First-principles data

Ti4HfSe8Te2 (P-3m1), neutral titanium self-interstitial (Ti_i), 45-atom host supercell; rVV10; density of states within about 0.4 eV of the Fermi level: 0.546 states/eV per atom
AuCoLa2C (P4/mmm); TPSS; density of states within about 0.4 eV of the Fermi level: 0.639 states/eV per atom
Zn2Pt9Hf (P4/mmm), nickel replacing platinum (Ni_Pt) (site 3 of 4), sublattice concentration 1/18; DFT-PBEsol; density of states within about 0.4 eV of the Fermi level: 0.720 states/eV per atom
LaBr2, sulfur replacing bromine (S_Br) in a sheet, sublattice concentration 1/24; DFT-r2SCAN (remark: doubtful: the cells may differ in a second way, such as a distortion that only some of them made, so their differences needn't come from the stated change); substitution energy: -0.4 eV
BeZnTe2 (Cm), Al substituting for Zn (site 2 of 2), 1 in 8; DFT-r2SCAN; lattice constant a: 13.67 Å; lattice constant b: 4.142 Å; lattice constant c: 7.334 Å; mean distance from the doped site to its 4 nearest neighbours: 2.681 Å; change in volume per atom: 0.451 %
Ba4C2N4Br2ICl (P1); DFT-PBEsol (remark: doubtful: it relaxed to a cell whose proportions differ from the given one's by over 8%); mean electron mass: 0.46 electron masses
TiNb4C4 (I4/m), (001) surface, 8.9 Å film; DFT (LDA) (remark: doubtful); density of states within about 0.2 eV of the Fermi level: 0.358 states/eV per atom
rock-salt AgBr (Fm-3m), I substituting for Br, 1 in 16; r2SCAN+D3(BJ)-ATM; substitution energy: 0.3 eV
Ge6TeSe5 (Cm); DFT-PBEsol (remark: doubtful); hole mass (harmonic mean over directions): 0.263 m_e
Cu2SrO4 (I41/a), platinum replacing copper (Pt_Cu), sublattice concentration 1/8; TM (remark: doubtful: it includes the strain energy of another functional's geometry); substitution energy: 0.2 eV
Cu4PdNb (F-43m), manganese replacing niobium (Mn_Nb), sublattice concentration 1/4; DFT-HSE06 (remark: doubtful: it includes the strain energy of another functional's geometry); substitution energy: -0.7 eV
PbAu2Yb2 (P4/mbm), tin replacing lead (Sn_Pb), sublattice concentration 1/6; MACE-MPA-0 (machine-learned potential); substitution energy: -0.2 eV
MgCd2Zn3S6 (Cm); GW (G0W0@r2SCAN); calculated widest gap near the Fermi level: 3.051 eV; calculated gap between filled and empty levels: 3.051 eV
CaPS3, neutral P vacancy in a sheet, 40-atom cell; DFT (LDA) (remark: doubtful); ionization potential: 4.7 eV
In2Au2Sn3 (I4mm), Hg substituting for In (12-fold site), 1 in 10; PET-OMat-S (machine-learned potential) (remark: doubtful: it relaxed to a cell whose proportions differ from the given one's by over 8%); substitution energy: 0.1 eV
SnCs2Cl6 (P-3m1); DFT-HSE06; lattice constant a: 7.382 Å; lattice constant c: 6.375 Å; density: 3.296 g/cm³; mean distance to the nearest neighbour: 2.726 Å; shortest distance between two atoms: 2.448 Å
Cu2LaGeSi (I4mm); DFT-r2SCAN; lattice constant a: 4.179 Å; lattice constant c: 10.04 Å
Al3Cu2NiY3 (P31m), neutral missing aluminum atom (V_Al), 27-atom supercell, referenced to the pure elements; r2SCAN+SOC (remark: doubtful: it includes the strain energy of another functional's geometry); defect formation energy: 2.3 eV
Fe8Mn3Si5 (Pm-3m), neutral silicon antisite on the iron site (Si_Fe), 32-atom supercell, referenced to the pure elements; optB86b-vdW (remark: doubtful: it includes the strain energy of another functional's geometry); defect formation energy: 2.1 eV
Zn4Cd3S7 (Cm), neutral missing cadmium atom (V_Cd) (site 1 of 3), 28-atom supercell, referenced to the pure elements; PET-OMat-S (machine-learned potential); defect formation energy: 3.8 eV
YbBi2O4Br (P4/mmm), neutral O vacancy, 32-atom cell; DFT-r2SCAN; density of states within about 0.4 eV of the Fermi level: 0.356 states/eV per atom
Ti3Au4Al (I4/mmm); PBEsol+SOC; net moment: 0.2 μB per atom
Pb8Te (I4/mmm); PET-MAD-S 1.6 (machine-learned potential); energy of formation: 0.0 eV per atom
PNF2 (Cmc21); HSE06+D3(BJ); calculated widest gap near the Fermi level: 7.554 eV; calculated gap between filled and empty levels: 7.554 eV
Si4CGe3 (Cm); DFT-r2SCAN; calculated band gap: 0.0 eV
Cu5YLa4 (P4/mmm), (110) surface plane, t_film = 5.0 Å; DFT-PBEsol; work function: 2.7 eV
CsTe4 (P21/c), neutral missing tellurium atom (V_Te) (site 2 of 4), 40-atom host supercell; DFT-PBEsol; calculated widest gap near the Fermi level: 0.450 eV; calculated gap between filled and empty levels: 0.450 eV
Zn2SnAs3 (Cc); DFT-PBEsol; volume: 24 Å³ per atom
Ir2ErSi2 (I4/mmm), neutral missing erbium atom (V_Er), 25-atom supercell, referenced to the pure elements; DFT-r2SCAN (remark: doubtful); defect formation energy: 5.0 eV
In6YLa (P-6m2), neutral missing indium atom (V_In) (site 1 of 2), 24-atom host supercell; DFT-HSE06; density of states within about 0.4 eV of the Fermi level: 0.368 states/eV per atom
Cu3Sc3SiGe2 (P-62m); PET-OMAD-S (machine-learned potential); elastic constant C44: 89.08 GPa; Poisson's ratio (Hill average): 0.236; longitudinal speed of sound in a polycrystal: 5.797 km/s; transverse speed of sound in a polycrystal: 3.406 km/s; elastic Debye temperature: 451.3 K
ordered Cd0.8Hg0.2O (C2/m), sulfur replacing oxygen (S_O) (next to 6 Cd), sublattice concentration 1/15; MACE-MPA-0 (machine-learned potential); substitution energy: 1.6 eV